First-principles data

Formula, System, Theory, Remark, Result
β-Si3N4 (0001) with surface densities of 6.0 nm⁻² for NH2 and 6.0 nm⁻² for NH, "Cl atom (in Cl2H3HfN2; bonded to Hf; accepting an H bond from N; one of 2 alike) of the adsorbed product of the step N-HfCl3* + N2H4 → N-HfCl2(NHNH2)* + HCl (earlier: HfCl4 binds at N-H and loses Cl as HCl), surface coverage 0.67 nm⁻²", PBEsol ΔSCF on r²SCAN+rVV10 geometries, "its lab check passed, but had no case like this; the product may have lower forms", "EB(Cl 2p3/2) (adsorbate-free surface E_vac = 0, calibrated to one experimental line) 202.11 eV"
bare Cu(111) surface, "Cl atom (in CH3Cl2Si; bonded to Si, and to Cu of the surface) of reacted SiMeCl3 (split into CH3Cl2Si (on Cu) and Cl (on Cu)), surface coverage 1.14 nm⁻²", r²SCAN ΔSCF on r²SCAN+rVV10 geometries, "its lab check passed, but had no case like this; other products may be lower", BE(Cl 2p3/2) relative to the Fermi edge with single-line experimental calibration 198.99 eV
α-cristobalite SiO2(101) surface with 4.9 single silanol groups per nm², "Cl atom (in Cl2HOSi; bonded to Si; one of 2 alike) of the adsorbed product of the step O-SiCl3* + H2O → O-SiCl2(OH)* + HCl (earlier: SiCl4 binds at O-H and loses Cl as HCl), surface coverage 0.61 nm⁻²", HSE06 ΔSCF on r²SCAN+rVV10 geometries, "its lab check passed, but had no case like this; the product may have lower forms", "EB(Cl 2p3/2) (adsorbate-free surface E_vac = 0, calibrated to one experimental line) 205.91 eV"
hydroxylated monoclinic HfO2(001) surface (7.6 bridging OH/nm²), "Cl atom (in ClMoO2; bonded to Mo; accepting an H bond from O) of the adsorbed product of the step O-H* + MoO2Cl2 → O-MoO2Cl* + HCl, surface coverage 0.95 nm⁻²", PBEsol ΔSCF on r²SCAN+rVV10 geometries, "its lab check passed, but had no case like this; the product may have lower forms", "EB(Cl 2p3/2) (adsorbate-free surface E_vac = 0, calibrated to one experimental line) 203.69 eV"
"Si(100)-p(2×2) (clean, buckled dimers)", "Cl atom (in BCl2; bonded to B; one of 2 alike) of reacted BCl3 (split into BCl2 (on Si) and Cl (on Si)), surface coverage 0.85 nm⁻²", r²SCAN ΔSCF on r²SCAN+rVV10 geometries, "its lab check passed, but had no case like this; other products may be lower", "EB(Cl 2p3/2) (adsorbate-free surface E_vac = 0, calibrated to one experimental line) 205.02 eV"
pristine TiN (100) facet, "Cl atom (bonded to Si, and to Ti of the surface; Cl-Si 2.12 Å, Cl-surface Ti 2.77 Å) of intact adsorbed Si(nPr)Cl3, surface coverage 0.86 nm⁻²", PBEsol ΔSCF on r²SCAN+rVV10 geometries, "its lab check passed, but had no case like this; at best metastable, as a reacted form is lower; a bond of the surface opens", BE(Cl 2p3/2) relative to the Fermi edge with single-line experimental calibration 200.36 eV
clean (0001)-oriented α-Al2O3 surface, "Cl atom (in CH3Cl2Si; bonded to Si) of reacted SiMeCl3 (split into CH3Cl2Si (on Al and O) and Cl (on Al)), surface coverage 0.73 nm⁻²", r²SCAN ΔSCF on r²SCAN+rVV10 geometries, "its lab check passed, but had no case like this; other products may be lower", "EB(Cl 2p3/2) (adsorbate-free surface E_vac = 0, calibrated to one experimental line) 204.92 eV"
bare Ir(111) surface, "Cl atom (bonded to Al, and to Ir of the surface) of intact adsorbed AlMe2Cl, surface coverage 0.98 nm⁻²", RPBE ΔSCF on r²SCAN+rVV10 geometries, "its lab check passed, but had no case like this; partly dissociated, with a bond stretched by over 18%", BE(Cl 2p3/2) relative to the Fermi edge with single-line experimental calibration 198.52 eV
bare Mo(110) surface, "Cl atom (bonded to Si, and to Mo of the surface) of intact adsorbed SiMe3Cl, surface coverage 0.89 nm⁻²", r²SCAN ΔSCF on r²SCAN+rVV10 geometries, "its lab check passed, but had no case like this; at best metastable, as a reacted form is lower", BE(Cl 2p3/2) relative to the Fermi edge with single-line experimental calibration 200.10 eV
pristine MgO (100) facet, "Cl atom (bonded to Mg of the surface; accepting an H bond from O) of reacted HCl (split into Cl (on Mg) and H (on O)), surface coverage 0.71 nm⁻²", r²SCAN ΔSCF on r²SCAN+rVV10 geometries, "its lab check passed, but had no case like this; other products may be lower", "EB(Cl 2p3/2) (adsorbate-free surface E_vac = 0, calibrated to one experimental line) 202.05 eV"
"bare NiSi(010), in the setting Pnma, whose b is the shortest axis", "Cl atom (in Cl2Ge; bonded to Ge) of reacted GeCl4 (split into Cl3Ge (on Ni and Si) and Cl (on Si)), coverage 0.89 per nm²", r²SCAN ΔSCF on r²SCAN+rVV10 geometries, "its lab check passed, but had no case like this; the thin slab distorts; the surface is metastable, as it has a lower form; other products may be lower; a charge-transfer final state, so the main line may lie higher", BE(Cl 2p3/2) relative to the Fermi edge with single-line experimental calibration 198.77 eV
"(2×2)-O/Ru(0001) (0.25 ML, hcp hollow)", "Cl atom (bonded to Si, and to Ru of the surface) of intact adsorbed SiMe3Cl, surface coverage 0.99 nm⁻²", RPBE ΔSCF on r²SCAN+rVV10 geometries, "its lab check passed, but had no case like this; at best metastable, as a reacted form is lower", BE(Cl 2p3/2) relative to the Fermi edge with single-line experimental calibration 199.59 eV
pristine am-InGaZnO4 surface, "Cl atom (in Cl3Si; bonded to Si, and to Zn of the surface) of reacted SiCl4 (split into Cl3Si (on O and Zn) and Cl (on Ga)), surface coverage 0.86 nm⁻²", r²SCAN ΔSCF on r²SCAN+rVV10 geometries, "its lab check passed, but had no case like this; one small patch, and a learned potential made the glass; other products may be lower", "EB(Cl 2p3/2) (adsorbate-free surface E_vac = 0, calibrated to one experimental line) 206.35 eV"
bare Rh(111) surface, "Cl atom (bonded to Si, and to Rh of the surface; one of 3 alike) of intact adsorbed SiCl4, surface coverage 1.01 nm⁻²", PBEsol ΔSCF on r²SCAN+rVV10 geometries, "its lab check passed, but had no case like this; at best metastable, as a reacted form is lower", BE(Cl 2p3/2) relative to the Fermi edge with single-line experimental calibration 200.27 eV
structural model 2 of SiO2 on (001)-oriented Si, added Cl atom (bonded to 1 Si at 2.10 Å; 0.7 Å into the amorphous SiO2 from the interface) at a regular Si-Si bond with added H and Cl (charge 0; 1.0 Å into the Si from the interface) in a stack, HSE06 ΔSCF, atoms' shifts narrowly missed their lab check; one small model of the interface, "depth of the Cl 2p3/2 core level below the Si valence band maximum, calibrated using one measured XPS peak 198.80 eV"
pristine NiAl (110) facet, "Cl atom (bonded to Ta) of intact adsorbed TaCl5, surface coverage 1.08 nm⁻²", PBEsol ΔSCF on r²SCAN+rVV10 geometries, "its lab check passed, but had no case like this; a charge-transfer final state, so the main line may lie higher", BE(Cl 2p3/2) relative to the Fermi edge with single-line experimental calibration 197.76 eV
pristine RuAl (110) facet, "Cl atom (bonded to Al and 2 Ru of the surface; one of 2 alike) of reacted SOCl2 (split into OS (on Al and Ru) and 2 × Cl (on Al and Ru)), surface coverage 1.00 nm⁻²", PBEsol ΔSCF on r²SCAN+rVV10 geometries, "its lab check passed, but had no case like this; other products may be lower", BE(Cl 2p3/2) relative to the Fermi edge with single-line experimental calibration 198.95 eV